Computed values

ordered Sn$_{0.5}$Si$_{0.5}$O$_2$ in C222$_1$ / PBEsol (remark: doubtful) / hole mass (harmonic mean over directions): 3.889 m_e